First-principles data

Calculations on RbSrUBr6 in P-31c with r2SCAN+U yield a magnetization of 0.092 T. With DFT-r2SCAN, we obtain for Y3Fe7Si2 in R-3m, no. 166 a ρλ product along the least favorable axis of 39.3 ×10⁻¹⁶ Ω m². Calculations on Ba2CrTaSe6 in C2/m with r2SCAN+rVV10 yield a mean atomic volume of 26 A^3/atom. With r2SCAN+U, we obtain for CeO in Fm-3m a magnetic moment per atom of 0.0 μ_B/atom.